compound  space group  case  theory  remark  formation energy [eV]
Zr5Sb3P  P63/mcm  neutral nitrogen in an interstitial position, vs. pure elements, 36 atoms/cell  LDA  doubtful: it includes the strain energy of another functional's geometry  -0.47
ordered Ge0.75Si0.25  P3  neutral vacancy on the silicon sublattice (site 3 of 3), 72-atom host supercell, Ge-rich regime  vdW-DF2  doubtful: it includes the strain energy of another functional's geometry  1.19
TlYGeBr6  P312  neutral bromine self-interstitial, vs. pure elements, 27 atoms/cell  PBEsol  -  0.23
CrAsSe  Pca21  neutral antisite selenium on the chromium sublattice, vs. pure elements, 24 atoms/cell  r2SCAN  -  2.56
PtCoWTi  Pmmm  neutral vacancy on the platinum sublattice, vs. pure elements, 32 atoms/cell  HSE06  doubtful: it includes the strain energy of another functional's geometry  4.60
Zn11Yb  I41/amd  neutral antisite ytterbium on the zinc sublattice (site 2 of 3), 24-atom host supercell, Yb-rich regime  SevenNet-l3i5 (machine-learned potential)  -  0.51
TaNbCo2Cu2  Cm  neutral Co-on-Nb antisite (next to 3 Co, 9 Cu, 1 Nb and 3 Ta), 36-atom cell, from the pure elements  HSE06  doubtful: it includes the strain energy of another functional's geometry  -0.25
MgBa2P2  Cmc21  neutral vacancy on the phosphorus sublattice (8-fold site), vs. pure elements, 30 atoms/cell  r²SCAN+D3(BJ)-ATM  -  3.85
Pd3Au4Bi  I4/mmm  neutral Bi vacancy, 32-atom cell, from the pure elements  r²SCAN+SOC  doubtful: it includes the strain energy of another functional's geometry  0.87
K2RbSbBr6  R3  neutral vacancy on the antimony sublattice, vs. pure elements, 40 atoms/cell  HSE06  doubtful: it includes the strain energy of another functional's geometry  5.30
CuPd2Fe  P4/mmm  neutral oxygen in an interstitial position, vs. pure elements, 32 atoms/cell  r2SCAN  -  0.34
Sc6Si2Te3Se  P-1  neutral vacancy on the tellurium sublattice (site 2 of 2), vs. pure elements, 36 atoms/cell  r2SCAN  -  3.77